r2SCANh gives K2AgVS4 in Fddd a calculated lowest direct bandgap of 2.32 eV.
r2SCAN+D4 predicts that La4FeSb2Se10 in Pbcm has a calculated electronic band gap of 0.37 eV.